ZB InP, interstitial oxygen atom, neutral, 1e20 defects/cm³
functional: PBEsol (partly with r2SCAN force constants) + T-matrix and Boltzmann transport
remark: the same calculation in r2SCAN missed its lab check; rough, as an atom is too loosely held to be harmonic
κ$_L$ (300 K, boundary MFP 20 nm): 3.61 W/(m·K)
κ$_L$ (300 K, boundary MFP 100 nm): 7.50 W/(m·K)
κ$_L$ (300 K, boundary MFP 1000 nm): 13.0 W/(m·K)

the gas-phase dissociative electron attachment e⁻ + ZnH(vinyl) → ZnH + C2H3⁻
functional: CCSD(T)//ωB97X-D3(BJ)
remark: not checked against measurements
thermochemical threshold E$_{th}$(0 K): 2.93 eV

ZB GaAs, chlorine dopant on an arsenic site, neutral, Cl relaxed off the site, 1e20 defects/cm³
functional: PBEsol (partly with r2SCAN force constants) + T-matrix and Boltzmann transport
remark: the same calculation in r2SCAN missed its lab check; rough, as an atom is too loosely held to be harmonic
κ$_L$ (300 K, boundary MFP 20 nm): 3.94 W/(m·K)
κ$_L$ (300 K, boundary MFP 100 nm): 6.08 W/(m·K)
κ$_L$ (300 K, boundary MFP 1000 nm): 8.24 W/(m·K)

adsorbed layer of F atoms on Si-terminated TaSi$_2$(10$\bar{1}$2), 1.53 nm² cell
functional: rev-vdW-DF2
remark: not checked against measurements; the surface itself rearranges; at best metastable in rev-vdW-DF2; lies above a mixture of thinner and denser layers in rev-vdW-DF2
mean energy of formation per adsorbate from F$_2$(g) at 13.8 per nm²: -3.84 eV

dissociative ionization channel Ag(allyl)(g) + e⁻ → Ag(g) + allyl⁺(g) + 2 e⁻
functional: B2GP-PLYP-D3(BJ)//ωB97X-D3(BJ)
remark: not checked against measurements
thermochemical threshold E$_{th}$(0 K): 9.27 eV

MeOH adsorbed on hydroxylated monoclinic HfO2(001), with 7.6 bridging OH per nm², coverage 0.95 per nm², intact
functional: RPBE-D3//r2SCAN+rVV10
remark: not checked against measurements
adsorption energy E$_{ads}$ (negative = exothermic): -0.86 eV

a-SiO$_2$ (4.1 OH/nm²), Ru atom (in a molecule with no bond to the surface; bonded to 10 C) of intact adsorbed (benzene)(1,3-cyclohexadiene)ruthenium, coverage 0.69 per nm²
functional: r2SCAN+rVV10
remark: one small patch, and a learned potential made the glass; the surface is metastable, as it has a lower form
length of the shortest ruthenium–carbon bond: 2.11 angstrom
longest Ru–C bond length: 2.26 angstrom
height z (z = 0 at the top heavy atom of the adsorbate-free surface): 1.4 angstrom

dimerized Si(100)-(2×1) surface saturated with one H atom per dimer atom, reaction Si-H* + MoCp2H2 → Si-MoH(C5H5)2* + H2 (MoCp2H2 = bis(cyclopentadienyl)dihydridomolybdenum), 1.18 nm² cell
functional: rev-vdW-DF2//r2SCAN+rVV10
remark: r2SCAN+rVV10 missed its lab check on barriers
reaction barrier from the adsorbed state: 1.62 eV
E$_{TS}$ − E(separated reactants): 1.14 eV

SrCu (P63/mmc), r2SCAN structure
functional: PBEsol
remark: without dispersion, so weakly bound layers or chains may lie too far apart
Sharvin conductance per unit area through the (0001) plane: 0.349 ×10¹⁵ S/m²
Sharvin conductance per unit area through the (10$\bar{1}$0) plane: 0.341 ×10¹⁵ S/m²
Sharvin conductance per unit area through the (11$\bar{2}$0) plane: 0.341 ×10¹⁵ S/m²
Sharvin conductance per unit area through the (10$\bar{1}$1) plane: 0.350 ×10¹⁵ S/m²

the reaction SiF3N(CH3)2* → SiF2N(CH3)2* + F* on Si-terminated tetragonal MoSi2(112)
functional: RPBE//rev-vdW-DF2
remark: the reactant is unbound in this method, so this means little
activation barrier relative to the adsorbed reactant: 0.73 eV

vacancy-compensated Ni-doped Pca2₁ HfO$_2$, Ni on 3.12% of cation sites and vacancies on 1.56% of O sites, stress-free, one quasi-random Hf31NiO63 cell, uniform polarization reversal through the tetragonal structure
functional: LDA
remark: not checked against measurements; the tetragonal structure is distorted
polarisation switching barrier: 66.9 meV per formula unit
relative energy of the reversed state (initial state = 0, dopants not redistributed): 20.0 meV per formula unit
P$_{sp}$ (half the switching charge along c): 52.8 μC/cm2

Ba-doped SrZrO$_3$ perovskite (2 Ba replacing Sr per 8 f.u.), one quasi-random cell, stress-free, space group P21/m, pseudocubic axes a ≤ b ≤ c
functional: PBEsol
remark: not checked against measurements
unit-cell dimension a: 4.105 angstrom
b: 4.111 angstrom
c-axis lattice constant: 4.125 angstrom
formula unit volume V$_{fu}$: 69.61 Å^3
mean angle subtended at a shared anion by adjacent octahedral cations: 158.4 degrees
largest cell-angle deviation Δθ$_{max}$ from 90°: 0.2 degrees